Computed values

When monoclinic CdSeSnTe [Pm, monoclinic] is calculated with DFT-LDA (remark: doubtful: it includes the strain energy of another functional's geometry), the enthalpy of formation is -0.32 eV per atom.